Simulation summary

| Formula | Space group | System | Functional | ε(0) | lab value |
|---|---|---|---|---|---|
| AcCsF4 | #123 | +3% strain applied along the [001] axis | PBEsol | 8.1 | - |
| NbScSr2O6 | #148 | lattice fixed to that of Sr2ScBiO6 | r2SCAN | 111.8 | - |
| HfLu2MgO6 | #146 | - | PBEsol | 15.0 | - |
| PdRb2F6 | #164 | - | r2SCAN | 5.6 | - |
| Be4ZnS2Se3 | #44 | - | PBEsol | 8.2 | - |
| OsYNaH6 | #216 | under 4 GPa | r2SCAN | 10.5 | - |
| PbAg2SrCl6 | #148 | - | r2SCAN | 11.4 | - |
| Ba3As2P4N8O6 | #2 | -2.4% strain applied along the [001] axis | r2SCAN | 11.1 | - |
| KMgCdInSe2S2 | C2 | - | PBEsol | 9.0 | - |
| ordered Cd0.25Mg0.75S0.25Te0.75 | #160 | - | PBEsol | 8.7 | - |
| Mg2SiO4 | #164 | - | r2SCAN | 7.5 | Mg2SiO4 (forsterite, Pnma): static permittivity = 6.2 (298 K) |
| Rb3ClBr2 | #71 | - | r²SCAN+D3(BJ)-ATM | 4.7 | - |
| Be2PN3 | #36 | - | PBEsol | 8.9 | - |
| Ga2O3 | #60 | biaxially strained by -1% in the (100) plane | r2SCAN | 16.1 | unstrained Ga2O3 (C2/m): static permittivity = 10.2 (approximate value) |
| Ba5SSe4 | Immm | +0.8% uniaxial strain along [010] | r2SCAN | 12.9 | - |
| B-V2O5 | - | under +3% shear between [001] and [010] | r2SCAN | 74.1 | unstrained V2O5 (Pmmn): static permittivity = 13.84 |